formula, symmetry, system, functional, result
(021)-oriented Sc2Zr2O7 surface, C2/m, -, r2SCAN, surface formation energy 1.0 J/m^2
VS4I, P-1, -, r2SCAN+rVV10, maximum local magnetic moment 0.64 μB; spontaneous magnetization 0.00 T; unsigned degree of spin polarisation at EF 0.00 %; magnetic energy difference ΔE = E_other − EFM (lowest-energy other order) -32 meV per magnetic atom
Pb7GeO16, Immm, -, r2SCAN, volumetric mass density 9.15 g/cm^3; energy above the convex hull of competing phases 41 meV/atom; cohesive energy of the solid 3.91 eV/atom
MoPd3, R-3m, -, G0W0 from r2SCAN, inelastic lifetime τ of 2 eV electrons in the G0W0 approximation 4.6 fs; electron IMFP at 2 eV (G0W0) 2.5 nm; electron IMFP at 5 eV (G0W0) 1.6 nm; G0W0 quasiparticle lifetime of holes 2 eV below the Fermi level 3.2 fs; hot-hole inelastic mean free path λh at 2 eV from one-shot GW 1.0 nm
Ti2V3C4, C2/m, (31-2) surface, r2SCAN, surface formation energy 2.0 J/m^2
PtSnSe, P213, -, r2SCAN+rVV10, bulk modulus K 122 GPa
Cs2SmF5, Pnma, -, r2SCAN+rVV10, formation enthalpy -3.8 eV/atom
GaSiTe3, P-31m, (10-11) surface, r2SCAN+rVV10, surface formation energy 0.2 J/m^2